amorphous indium gallium zinc oxide with an atomic ratio of In:Ga:Zn = 2:1:3, O atom (bonded to 1 In and 3 Zn; 2.88 Å from the defect) at an O vacancy holding one H (charge +1; as H on metal; the missing O was bonded to 1 In, 1 Ga and 2 Zn; nearest metals Zn at 1.8 Å, Zn at 1.9 Å, In at 2.2 Å, Ga at 2.3 Å and Zn at 3.4 Å) | r²SCAN (remark: not checked against measurements; a learned potential made the glass; without the cell's charged background, about 0.2 eV higher per unit of positive charge; with the core hole its sign may differ) | initial-state O 1s binding-energy shift (relative to its element's mean in the defect-free film): 0.02 eV | initial-state O 1s binding-energy shift (relative to the same atom without the defect): 0.18 eV
amorphous InZnO_x (In/Zn = 1/2), O atom (bonded to 1 In and 4 Zn; to 1 In and 3 Zn without the defect; 2.58 Å from the defect) at interstitial H (charge -1; as H on metal; nearest metals Zn at 1.6 Å, In at 1.8 Å, Zn at 2.4 Å, Zn at 2.9 Å and Zn at 3.1 Å) | r²SCAN (remark: not checked against measurements; a learned potential made the glass; usually not the lowest form at this charge; without the cell's charged background, about 0.2 eV higher per unit of positive charge; with the core hole its sign may differ) | initial-state O 1s binding-energy shift (relative to its element's mean in the defect-free film): -0.64 eV | initial-state O 1s binding-energy shift (relative to the same atom without the defect): -0.17 eV
amorphous In-Zn oxide (In:Zn = 5:1), O atom (bonded to 3 In; 3.00 Å from the defect) at an O vacancy (charge +2; the missing O was bonded to 4 In; nearest metals In at 2.4 Å, In at 2.4 Å, In at 2.6 Å, In at 2.7 Å and In at 3.6 Å) | r²SCAN (remark: not checked against measurements; a learned potential made the glass; without the cell's charged background, about 0.2 eV higher per unit of positive charge; with the core hole its sign may differ) | initial-state O 1s binding-energy shift (relative to its element's mean in the defect-free film): -0.24 eV | initial-state O 1s binding-energy shift (relative to the same atom without the defect): 0.16 eV
amorphous Ga-Zn oxide (Ga:Zn = 1:5), O atom (bonded to 1 Ga and 2 Zn; 3.24 Å from the defect) at an O vacancy (charge +2; the missing O was bonded to 1 Ga and 2 Zn; nearest metals Zn at 2.0 Å, Zn at 2.7 Å, Ga at 2.7 Å, Zn at 2.8 Å and Zn at 3.0 Å) | r²SCAN (remark: not checked against measurements; a learned potential made the glass; includes a lasting rearrangement of the glass; without the cell's charged background, about 0.2 eV higher per unit of positive charge; with the core hole its sign may differ) | initial-state O 1s binding-energy shift (relative to its element's mean in the defect-free film): -0.32 eV | initial-state O 1s binding-energy shift (relative to the same atom without the defect): 0.05 eV
amorphous indium gallium zinc oxide with an atomic ratio of In:Ga:Zn = 3:2:1, O atom (bonded to 1 In and 2 Ga; 3.45 Å from the defect) at interstitial H (charge +1; as a hydroxyl; nearest metals Ga at 2.5 Å, In at 2.6 Å, In at 2.8 Å, In at 3.1 Å and In at 3.3 Å) | r²SCAN (remark: not checked against measurements; a learned potential made the glass; without the cell's charged background, about 0.2 eV higher per unit of positive charge; with the core hole its sign may differ) | initial-state O 1s binding-energy shift (relative to its element's mean in the defect-free film): 0.44 eV | initial-state O 1s binding-energy shift (relative to the same atom without the defect): 0.35 eV
amorphous indium gallium zinc oxide with an atomic ratio of In:Ga:Zn = 2:3:1, O atom (bonded to 1 In and 2 Ga; 3.88 Å from the defect) at an O vacancy holding one H (charge -1; as H on metal; the missing O was bonded to 2 In, 1 Ga and 1 Zn; nearest metals In at 1.7 Å, Zn at 2.2 Å, Ga at 2.3 Å, In at 3.1 Å and Ga at 3.4 Å) | r²SCAN (remark: not checked against measurements; a learned potential made the glass; it may ionize in a larger cell; metals trap two of the electrons, and in HSE06 such forms are almost never as stable as charge +1; without the cell's charged background, about 0.2 eV higher per unit of positive charge; with the core hole its sign may differ) | initial-state O 1s binding-energy shift (relative to its element's mean in the defect-free film): -0.48 eV | initial-state O 1s binding-energy shift (relative to the same atom without the defect): -0.15 eV
amorphous InGaO_x (In/Ga = 1/1), O atom (bonded to 2 In and 1 Ga; 3.10 Å from the defect) at an O vacancy (charge 0; the missing O was bonded to 3 In and 1 Ga; nearest metals Ga at 1.5 Å, In at 2.0 Å, In at 2.4 Å, In at 2.5 Å and Ga at 3.5 Å) | r²SCAN (remark: not checked against measurements; a learned potential made the glass; with the core hole its sign may differ) | initial-state O 1s binding-energy shift (relative to its element's mean in the defect-free film): -0.01 eV | initial-state O 1s binding-energy shift (relative to the same atom without the defect): 0.20 eV